PET-OMAD-S (machine-learned potential) run on half-Heusler AsIrZr finished: volume = 19.0 Å³ per atom